Formula; Space group; Case; Functional; Hydrogen adsorption energy calculated with the RPBE functional [eV]; OH adsorption energy using the revised PBE functional of Hammer, Hansen and Nørskov [eV]; Difference in adsorption energy (H minus OH) calculated with the RPBE functional [eV]
Pt2PdSi; Pnma; (011) surface; RPBE; -0.28; -0.30; 0.03